solid Cr(C12H15N)(CO)3 (C12H15N has SMILES C=CCN1CC(C)c2ccccc21) (molecular solid, space group: P21/c, formula units per primitive cell: 4) was studied in r2SCAN+rVV10//rev-vdW-DF2 (remark: the same calculation in rev-vdW-DF2 missed its lab check on differences between like compounds; a free molecule wasn't fully relaxed), where its energy of sublimation in the static-lattice approximation equals 131.7 kJ/mol and its latent heat of sublimation at 298 K, estimated by subtracting 2RT from the static energy equals 126.8 kJ/mol. solid C6H12BNO3 (SMILES C1C[N+]23CCO[B-]2(O1)OCC3) (molecular crystal, space group Pca21, 4 formula units per primitive cell) was studied in r2SCAN+rVV10//rev-vdW-DF2 (remark: the same calculation in rev-vdW-DF2 missed its lab check on differences between like compounds; the molecule's bonding changes as it leaves the crystal), where its energy of sublimation in the static-lattice approximation equals 130.2 kJ/mol and its enthalpy of sublimation at 298 K equals 123.2 kJ/mol. Within PBE0-D4//rev-vdW-DF2, solid Gd(C5HMe4)3 (C5HMe4 has SMILES Cc1c(C)c(C)[cH-]c1C) (hypothetical molecular crystal isostructural with its yttrium counterpart, space group R-3, 2 formula units per primitive cell) (remark: the same calculation in rev-vdW-DF2 missed its lab check on differences between like compounds) is found to have an energy of sublimation in the static-lattice approximation of 123.8 kJ/mol, an enthalpy of sublimation at 298 K of 119.6 kJ/mol and a dispersion component (D4) of the static energy of sublimation of 144.3 kJ/mol. Within r2SCAN+rVV10//rev-vdW-DF2, the transfer of 2 HgI2 units from the solid to the gas phase as Hg2I4 (layered P42/nmc phase, primitive cell with Z = 2) (remark: the same calculation in rev-vdW-DF2 missed its lab check on differences between like compounds; the volume may be wrong, to judge by measurements) is found to have an energy of sublimation in the static-lattice approximation of 149.9 kJ/mol and an enthalpy of sublimation at 298 K of 144.8 kJ/mol. solid Cd(C6H10NS2)2(py) (C6H10NS2 has SMILES S=C([S-])N1CCCCC1) (molecular solid, space group: P21/c, formula units per primitive cell: 4) was studied in PBE0-D4//rev-vdW-DF2 (remark: the same calculation in rev-vdW-DF2 missed its lab check on differences between like compounds), where its energy of sublimation in the static-lattice approximation equals 187.8 kJ/mol, its latent heat of sublimation at 298 K, estimated by subtracting 2RT from the static energy equals 182.8 kJ/mol and its dispersion component (D4) of the static energy of sublimation equals 190.6 kJ/mol. solid Fe(C5H4Cl)2 (C5H4Cl has SMILES Clc1cc[cH-]c1) (molecular solid, space group: C2/c, formula units per primitive cell: 2) was studied in r2SCAN+rVV10//rev-vdW-DF2 (remark: the same calculation in rev-vdW-DF2 missed its lab check on differences between like compounds), where its energy of sublimation in the static-lattice approximation equals 105.2 kJ/mol and its enthalpy of sublimation at 298 K equals 99.7 kJ/mol. Within PBE0-D4//rev-vdW-DF2, solid Co(hfac)2(H2O)2 (molecular solid, space group: C2/c, formula units per primitive cell: 2) (remark: the same calculation in rev-vdW-DF2 missed its lab check on differences between like compounds; the crystal has an imaginary mode) is found to have an energy of sublimation in the static-lattice approximation of 160.8 kJ/mol, an enthalpy of sublimation at 298 K of 154.6 kJ/mol and a dispersion component (D4) of the static energy of sublimation of 108.1 kJ/mol. Within r2SCAN-D4//rev-vdW-DF2, solid Cr(C14H17)2 (C14H17 has SMILES Cc1cc2c(C)c(C)c(C)c(C)c2[cH-]1) (molecular solid, space group: C2/c, formula units per primitive cell: 2) (remark: the same calculation in rev-vdW-DF2 missed its lab check on differences between like compounds) is found to have an energy of sublimation in the static-lattice approximation of 137.5 kJ/mol, a latent heat of sublimation at 298 K, estimated by subtracting 2RT from the static energy of 132.6 kJ/mol and a dispersion component (D4) of the static energy of sublimation of 98.6 kJ/mol. the sublimation Ca2(C9H21N2O)2(hmds)2(s) → Ca2(C9H21N2O)2(hmds)2(g) (C9H21N2O has SMILES CCC([O-])(CN(C)C)CN(C)C) (molecular crystal, space group Pbca, 4 formula units per primitive cell, hypothetical packing copied from the Sr analogue) was studied in r2SCAN-D4//rev-vdW-DF2 (remark: the same calculation in rev-vdW-DF2 missed its lab check on differences between like compounds), where its energy of sublimation in the static-lattice approximation equals 172.8 kJ/mol, its latent heat of sublimation at 298 K, estimated by subtracting 2RT from the static energy equals 167.8 kJ/mol and its dispersion component (D4) of the static energy of sublimation equals 124.4 kJ/mol. solid Y(ptac)3(bipy) (hypothetical molecular crystal isostructural with its erbium counterpart, space group P-1, 2 formula units per primitive cell) was studied in r2SCAN+rVV10//rev-vdW-DF2 (remark: the same calculation in rev-vdW-DF2 missed its lab check on differences between like compounds), where its energy of sublimation in the static-lattice approximation equals 226.5 kJ/mol and its latent heat of sublimation at 298 K, estimated by subtracting 2RT from the static energy equals 221.6 kJ/mol. Within PBE0-D4//rev-vdW-DF2, solid Gd(C13H28N3)(C5H5)2 (C13H28N3 has SMILES CC(C)N=C([N-]C(C)C)N(C(C)C)C(C)C) (hypothetical molecular crystal isostructural with its yttrium counterpart, space group P21/c, 4 formula units per primitive cell) (remark: the same calculation in rev-vdW-DF2 missed its lab check on differences between like compounds) is found to have an energy of sublimation in the static-lattice approximation of 118.9 kJ/mol, a latent heat of sublimation at 298 K, estimated by subtracting 2RT from the static energy of 113.9 kJ/mol and a dispersion component (D4) of the static energy of sublimation of 134.5 kJ/mol. Within r2SCAN-D4//rev-vdW-DF2, solid FePb2(hfac)6 (molecular crystal in P-1, 1 formula unit in the primitive cell, disorder replaced by one ordered configuration) (remark: the same calculation in rev-vdW-DF2 missed its lab check on differences between like compounds) is found to have an energy of sublimation in the static-lattice approximation of 206.5 kJ/mol, an enthalpy of sublimation at 298 K of 201.2 kJ/mol and a dispersion component (D4) of the static energy of sublimation of 120.2 kJ/mol. solid Co(C10H16)(C5Me5) (C10H16 has SMILES CC1=C(C)C(C)C(C)=C1C) (molecular crystal, space group Pbca, 8 formula units per primitive cell, hypothetical packing copied from the Rh analogue) was studied in PBE0-D4//rev-vdW-DF2 (remark: the same calculation in rev-vdW-DF2 missed its lab check on differences between like compounds), where its energy of sublimation in the static-lattice approximation equals 87.6 kJ/mol, its latent heat of sublimation at 298 K, estimated by subtracting 2RT from the static energy equals 82.6 kJ/mol and its dispersion component (D4) of the static energy of sublimation equals 103.6 kJ/mol. solid Zr(C8H14NO2)2(NEt2)2 (C8H14NO2 has SMILES COCCN=C(C)C=C(C)[O-]) (molecular solid, space group: P21/c, formula units per primitive cell: 4) was studied in r2SCAN+rVV10//rev-vdW-DF2 (remark: the same calculation in rev-vdW-DF2 missed its lab check on differences between like compounds), where its energy of sublimation in the static-lattice approximation equals 165.9 kJ/mol and its latent heat of sublimation at 298 K, estimated by subtracting 2RT from the static energy equals 161.0 kJ/mol. Within PBE0-D4//rev-vdW-DF2, solid Sc(C12H22NO2)3 (C12H22NO2 has SMILES CCC(C=C([O-])C(C)(C)C)=NCCOC) (molecular crystal, space group P21/c, 4 formula units per primitive cell, hypothetical packing copied from the Er analogue) (remark: the same calculation in rev-vdW-DF2 missed its lab check on differences between like compounds) is found to have an energy of sublimation in the static-lattice approximation of 148.8 kJ/mol, a latent heat of sublimation at 298 K, estimated by subtracting 2RT from the static energy of 143.8 kJ/mol and a dispersion component (D4) of the static energy of sublimation of 192.1 kJ/mol. Within PBE0-D4//rev-vdW-DF2, solid Hg(SiMe3)2 (molecular crystal, space group Ccce, 4 formula units per primitive cell) (remark: the same calculation in rev-vdW-DF2 missed its lab check on differences between like compounds) is found to have an energy of sublimation in the static-lattice approximation of 87.6 kJ/mol, an enthalpy of sublimation at 298 K of 83.2 kJ/mol and a dispersion component (D4) of the static energy of sublimation of 93.3 kJ/mol. solid In(C13H30N3S)(Me)2 (C13H30N3S has SMILES CC(C)(C)N=S(C)(=NC(C)(C)C)[N-]C(C)(C)C) (ordered P21/c representation of a disordered molecular crystal, 8-formula-unit primitive cell, hypothetically packed as in the analogous Al compound) was studied in rev-vdW-DF2 (remark: this method missed its lab check on differences between like compounds; the real compound may be bridged, and far less volatile; this functional's sublimation energies depend on the pseudopotentials), where its energy of sublimation in the static-lattice approximation equals 111.8 kJ/mol, its latent heat of sublimation at 298 K, estimated by subtracting 2RT from the static energy equals 106.9 kJ/mol, its E(unrelaxed isolated molecule) − E(crystal per molecule) equals 115.4 kJ/mol and its negative of the monomer deformation energy in the crystal (−E_def) equals -3.6 kJ/mol. the sublimation Ga2(C4H11OSi)2(CH2SiMe3)4(s) → Ga2(C4H11OSi)2(CH2SiMe3)4(g) (C4H11OSi has SMILES C[Si](C)(C)C[O-], CH2SiMe3 has SMILES C[Si](C)(C)[CH2-]) (molecular solid, space group: P-1, formula units per primitive cell: 2) was studied in r2SCAN-D4//rev-vdW-DF2 (remark: the same calculation in rev-vdW-DF2 missed its lab check on differences between like compounds), where its energy of sublimation in the static-lattice approximation equals 146.0 kJ/mol, its enthalpy of sublimation at 298 K equals 142.4 kJ/mol and its dispersion component (D4) of the static energy of sublimation equals 113.5 kJ/mol. the sublimation Zn2(C6H14O2PSe2)4(s) → Zn2(C6H14O2PSe2)4(g) (C6H14O2PSe2 has SMILES CC(C)OP(=[Se])([Se-])OC(C)C) (molecular solid, space group: C2/c, formula units per primitive cell: 2) was studied in rev-vdW-DF2 (remark: this method missed its lab check on differences between like compounds; this functional's sublimation energies depend on the pseudopotentials), where its energy of sublimation in the static-lattice approximation equals 233.4 kJ/mol, its latent heat of sublimation at 298 K, estimated by subtracting 2RT from the static energy equals 228.5 kJ/mol, its E(unrelaxed isolated molecule) − E(crystal per molecule) equals 246.6 kJ/mol and its negative of the monomer deformation energy in the crystal (−E_def) equals -13.2 kJ/mol. Within r2SCAN-D4//rev-vdW-DF2, solid Ti(C10H18N2P)3 (C10H18N2P has SMILES CC(C)(C)c1n[n-]c(C(C)(C)C)p1) (molecular crystal, space group P-1, 2 formula units per primitive cell, an ordered model of a disordered crystal) (remark: the same calculation in rev-vdW-DF2 missed its lab check on differences between like compounds) is found to have an energy of sublimation in the static-lattice approximation of 151.0 kJ/mol, a latent heat of sublimation at 298 K, estimated by subtracting 2RT from the static energy of 146.0 kJ/mol and a dispersion component (D4) of the static energy of sublimation of 112.7 kJ/mol. solid C7H21B3ClN5 (SMILES CN(C)B1N(C)B(Cl)N(C)B(N(C)C)N1C) (molecular crystal, space group P21/c, 4 formula units per primitive cell) was studied in PBE0-D4//rev-vdW-DF2 (remark: the same calculation in rev-vdW-DF2 missed its lab check on differences between like compounds), where its energy of sublimation in the static-lattice approximation equals 95.2 kJ/mol, its latent heat of sublimation at 298 K, estimated by subtracting 2RT from the static energy equals 90.2 kJ/mol and its dispersion component (D4) of the static energy of sublimation equals 109.7 kJ/mol. the sublimation 1/2 Fe2(hmds)2(NHtBu)2(s) → FeC10H28N2Si2(g) (crystalline molecular solid, P21/c, 2 formula units per primitive unit cell, crystallographic disorder removed in the model) was studied in r2SCAN+rVV10//rev-vdW-DF2 (remark: the same calculation in rev-vdW-DF2 missed its lab check on differences between like compounds; the crystal's bond lengths may be wrong, to judge by measurements), where its energy of sublimation in the static-lattice approximation equals 206.5 kJ/mol and its latent heat of sublimation at 298 K, estimated by subtracting 2RT from the static energy equals 201.6 kJ/mol.